compound  space group  theory  remark  mixing energy relative to ZnS₂C₂O₆F₆ and ZnSe₂C₂O₆F₆ in the R-3 structure [meV per atom]
ZnSeSC2O6F6  R3  DFT (LDA)  doubtful: it includes the strain energy of another functional's geometry  1.453